Computed values

Formula; Symmetry; Theory; Volume [Å³ per atom]
ordered Sn₀.₅Si₀.₂₅Ge₀.₂₅O₂; Pmmm; DFT-r2SCAN; 10.4